First-principles data

When Ge2PdPt (space group Pmn21) is calculated with SevenNet-l3i5 (machine-learned potential), the K0 is 121 GPa. We ran GGA-PBE on AgCo2Pd (space group P-6m2) (2 + 2 superlattice) and found that its magnetization M is 1.0 Bohr magnetons per atom. We ran PET-OMAD-S (machine-learned potential) on ordered Mo0.5W0.5Si2 (space group Pmmn) (2 + 2 superlattice) and found that its isotropic shear modulus μ (Hill approximation) is 163.9 GPa, its Young's modulus (Voigt–Reuss–Hill average) is 389.5 GPa, its isotropic Poisson ratio (VRH) is 0.188, its speed of sound (longitudinal, polycrystalline) is 7.239 km s⁻¹, its transverse acoustic velocity vT in polycrystalline form is 4.486 km s⁻¹ and its θD from the mean sound velocity is 621.2 K. We ran LDA on an ultrathin sheet of PbSe (remark: doubtful) and found that its electron affinity χ is 4.4 eV. We ran GGA-PBE on SSeTeZn3 (space group Cm) and found that its average volume per atom is 24 Å^3/atom. We ran GGA-PBEsol on Mg3S4Se2Zn3 (space group R3) (2 + 2 superlattice) and found that its directionally averaged hole effective mass (harmonic mean) is 0.447 m_0. We ran PBE0@PBE on Mg3S2Se (space group R3) and found that its calculated bandgap is 4.8 eV. We ran RPBE on IrNi (space group P4/mmm) (1 + 1 superlattice) and found that its out-of-plane (c-axis) ρλ product is 5.342 10⁻¹⁶ Ω m². We ran GGA-PBE on ordered Cd0.5Zn0.5Se0.5Te0.5 (space group P3m1) and found that its me* is 0.08 m_0. When InAlSb2 (space group R3m) is calculated with PET-OMAD-S (machine-learned potential), the formation energy from the elements is -0.1 eV atom⁻¹. When ordered GeS1.5Se0.5 (space group P3m1) is calculated with PBE+D3(BJ), the formation energy from the elements is -0.3 eV atom⁻¹. When NiRuSi4 (space group P4/mmm) (1 + 1 superlattice) is calculated with PET-OMat-S (machine-learned potential), the isotropic shear modulus μ (Hill approximation) is 45.38 GPa and the Young's modulus (Voigt–Reuss–Hill average) is 123.8 GPa. We ran SevenNet-0 (machine-learned potential) on Y2Ir2MgAl (space group Pmma) (2 + 2 superlattice) and found that its formation energy from the elements is -0.7 eV atom⁻¹. When an ultrathin sheet of Se2W (two layers, turned 180°, Se over Se) is calculated with LDA, the adhesion energy between the two layers is 0.088 J/m². We ran SevenNet-0 (machine-learned potential) on AgLi2Mg (space group Pmma) (2 + 2 superlattice) and found that its formation energy from the elements is -0.1 eV atom⁻¹. When an ultrathin sheet of Sb2SeTe2 (two layers, parallel, Se over Sb) is calculated with PBE+D3 (remark: doubtful), the IP is 4.2 eV. We ran GGA-PBE on ordered Mg0.5Zn0.5O (space group P3m1) (2 + 2 superlattice) and found that its average volume per atom is 12 Å^3/atom. When an ultrathin sheet of HfTe2 (two layers, parallel, Te over Hf) is calculated with GGA-PBEsol, the workfunction is 4.8 eV. We ran PBEsol+D3(BJ) on an ultrathin sheet of InSe (two layers, turned 180°, Se over In) and found that its IP is 5.5 eV. We ran PW91 on 2H-AlCuO2 and found that its me* is 0.69 m_0. When A-Gd2O3 is calculated with GGA-PBE, the cell length a is 3.741 angstrom, the c lattice constant is 5.963 angstrom, the mass density is 8.329 g/cm³, the mean distance to the closest neighbouring atom is 2.324 angstrom and the mean nearest-neighbour (NN) distance of gadolinium for a coordination number of 7 is 2.425 angstrom. As measured, Gd2O3 (Ia-3) has a density of 7.61 g/cm³. We ran r²SCAN on Cu2Mg2SbSn (space group Pmn21) (2 + 2 superlattice) and found that its average volume per atom is 20 Å^3/atom. We ran rev-vdW-DF2 on an ultrathin sheet of Bi2GeSeTe3 (two layers, parallel, Te over Bi) (remark: doubtful) and found that its workfunction is 4.5 eV. We ran GGA-PBE on CuCoNiGe2 (space group Pm) (4 + 4 superlattice) and found that its density of electronic states g(E) within roughly 0.4 eV on either side of the Fermi level is 0.578 states/eV per atom. When an ultrathin sheet of SSeW (two layers, parallel, S over W) is calculated with LDA (remark: doubtful), the electron affinity χ is 3.6 eV. We ran HSE on MnPtSeTe (space group Pmma) (1 + 1 superlattice) (remark: not the ground state) and found that its largest local magnetic moment (spin contribution) is 4.166 Bohr magnetons. We ran GGA-PBE on ordered NbAs0.5P0.5 (space group Imm2) and found that its average volume per atom is 17 Å^3/atom. We ran vdW-DF-cx on a sheet of MoS2 (two layers, parallel, S over S) and found that its IP is 5.7 eV. When Ag2CuIn (space group Pmm2) is calculated with r²SCAN, the density of electronic states g(E) within roughly 0.4 eV on either side of the Fermi level is 0.280 states/eV per atom. When CGePb4Sn2 (space group P-4m2) (1 + 1 superlattice) is calculated with LDA, the K0 is 50 GPa. We ran MACE-MPA-0 (machine-learned potential) on Al2In2NPSb2 (space group P3m1) (1 + 1 superlattice) and found that its C44 is 19.23 GPa, its isotropic Poisson ratio (VRH) is 0.341, its speed of sound (longitudinal, polycrystalline) is 4.343 km s⁻¹, its transverse acoustic velocity vT in polycrystalline form is 2.132 km s⁻¹ and its θD from the mean sound velocity is 242.4 K. When AsOsP (space group P2/m) (1 + 1 superlattice) is calculated with GGA-PBEsol, the me* is 0.79 m_0.